At the transition-state theory on rev-vdW-DF2//r2SCAN+rVV10 level, tricarbonyl(trimethylenemethane)ruthenium adsorbed on a full inhibitor layer of bis(dimethylamino)dimethylsilane (bound by SiMe2(NMe2)2 + H* → SiC4H12N* + C2H7N; 2.0 per nm²), less one molecule per cell, on OH-terminated a-MoO3 (4.1 OH/nm²) as a model for molybdenum native oxide (lateral cell area 1.46 nm², under 10 Pa of gas) (remark: not checked against measurements; one patch of a glass that a learned potential made; the reference layer relaxed to a lower form; with estimated vibrations) shows a log10 of the equilibrium fractional coverage by the intact molecule, ignoring reactions (250 °C) of -7.0.